| compound | space group | method | result |
|---|---|---|---|
| Na2TlPaTe4 | P2/m | r2SCAN+rVV10 | ⟨q$_{Bader}$⟩(Na) 0.86 e; ⟨q$_{Bader}$⟩(Tl) 0.42 e; ⟨q$_{Bader}$⟩(Pa) 1.90 e; ⟨q$_{Bader}$⟩(Te) -1.01 e |
| CuAl | P4/mmm | r2SCAN | ⟨q$_{Bader}$⟩(Cu) -1.46 e; ⟨q$_{Bader}$⟩(Al) 1.46 e |
| C$_{6}$H$_{3}$N$_{3}$O$_{9}$ | P2$_{1}$, monoclinic | r2SCAN+rVV10 | ⟨q$_{Bader}$⟩(C) 0.59 e; ⟨q$_{Bader}$⟩(H) 0.66 e; ⟨q$_{Bader}$⟩(O) -0.72 e; ⟨q$_{Bader}$⟩(N) 0.31 e |
| K$_{4}$UNb$_{3}$O$_{12}$ | Im-3m, cubic | r2SCAN+U | ⟨q$_{Bader}$⟩(K) 0.84 e; ⟨q$_{Bader}$⟩(U) 2.86 e; ⟨q$_{Bader}$⟩(Nb) 2.88 e; ⟨q$_{Bader}$⟩(O) -1.24 e |
| Sr$_{2}$YPt$_{9}$ | R-3m, rhombohedral | r2SCAN | ⟨q$_{Bader}$⟩(Sr) 1.38 e; ⟨q$_{Bader}$⟩(Y) 1.96 e; ⟨q$_{Bader}$⟩(Pt) -0.52 e |
| MnFeSn4 | I4/mcm | r2SCAN | ⟨q$_{Bader}$⟩(Mn) 0.45 e; ⟨q$_{Bader}$⟩(Fe) -0.09 e; ⟨q$_{Bader}$⟩(Sn) -0.09 e |
| ScHfMo4 | F-43m | r2SCAN | ⟨q$_{Bader}$⟩(Sc) 1.53 e; ⟨q$_{Bader}$⟩(Hf) 1.31 e; ⟨q$_{Bader}$⟩(Mo) -0.71 e |
| Ti3Te4 | C2/m | r2SCAN | ⟨q$_{Bader}$⟩(Ti) 1.36 e; ⟨q$_{Bader}$⟩(Te) -1.02 e |